First-principles data

Q: What does BLYP give for ZnCoO₂ (Cm, #8) (-2% biaxial strain in the (001) plane)?
A: The net spin moment is 0.75 μB per atom.

Task: estimate the PBE+U result for Gd₃GeSi (Cmmm, #65).
Answer: net spin moment 4.65 μB per atom